DFT results

[SevenNet-l3i5 (machine-learned potential)] Cd1 Hg1 Mg2 Te5 Zn1 (space group Cm, #8) (remark: without LO-TO splitting): ω_max(Γ) = 233 1/cm
[PET-OMat-S (machine-learned potential)] Co4 Cu1 Nb1 (space group F-43m, #216) (remark: without LO-TO splitting): ω_max(Γ) = 386 1/cm
[SevenNet-0 (machine-learned potential)] Ag2 As1 Na1 Se4 (space group I-4, #82), lattice parameters set to Ag2CuAsSe4 values (remark: without LO-TO splitting): ω_max(Γ) = 280 1/cm
[hybrid DFT (HSE06)] nickel(II) stannate (NiSnO3) (space group R-3, #148), -1.5% strain applied along the [11-20] axis (remark: without LO-TO splitting): ω_max(Γ) = 655 1/cm
[DFT (PBEsol)] As1 Bi2 P1 Sc4 (space group P2/m, #10), +3.6% [010]/[001] shear strain (remark: without LO-TO splitting): ω_max(Γ) = 304 1/cm
[DFT (r2SCAN)] V5Ga (space group Cmmm) (remark: without LO-TO splitting): ω_max(Γ) = 319 1/cm
[DFT (PBEsol)] B2 V2 Zr1 (space group I4/mmm, #139) (remark: without LO-TO splitting): ω_max(Γ) = 742 1/cm
[PET-OMAD-S (machine-learned potential)] Ag2 Ge1 Hg1 Se4 (space group I-42m, #121) (remark: without LO-TO splitting): ω_max(Γ) = 271 1/cm
[DFT (r2SCAN)] Au2 Mg1 Mn1 N2 Ni4 (space group I4/mmm, #139), biaxially strained by -3% in the (100) plane (remark: not the ground state; without LO-TO splitting): ω_max(Γ) = 726 1/cm
[DFT (r2SCAN)] CuPS3 (space group P42/mnm) (remark: without LO-TO splitting): ω_max(Γ) = 572 1/cm
[DFT (PBEsol)] Lu1 Pd1 (space group Cmcm, #63) (remark: without LO-TO splitting): ω_max(Γ) = 159 1/cm
[DFT (PBEsol)] Pb1 Si3 Sn4 (space group R3m, #160) (remark: without LO-TO splitting): ω_max(Γ) = 434 1/cm
[DFT (r2SCAN)] As4 Be1 Ge2 Zn1 (space group I-4, #82), +4.5% [100]/[001] shear strain (remark: without LO-TO splitting): ω_max(Γ) = 519 1/cm
[DFT (r2SCAN)] Zr2C (space group P-31m) (remark: without LO-TO splitting): ω_max(Γ) = 531 1/cm
[PET-OMAD-S (machine-learned potential)] Mo3 Si4 Ti3 (space group Amm2, #38) (remark: without LO-TO splitting): ω_max(Γ) = 476 1/cm
[DFT (PBEsol)] La1 Pb1 Zn1 (space group P63mc, #186) (remark: without LO-TO splitting): ω_max(Γ) = 165 1/cm